When SnCdS₂ [R3m] (uniaxial strain ∥ [11̄00]: +0.75%) is calculated with PBE+D3(BJ), the softest optical mode frequency at q = 0 (negative if unstable) is 35.45 cm^-1.

We ran DFT-PBEsol on RbAsF₆ [R3̄] (remark: doubtful: two programs disagree under PBEsol) and found that its softest optical mode frequency at q = 0 (negative if unstable) is 34.07 cm^-1.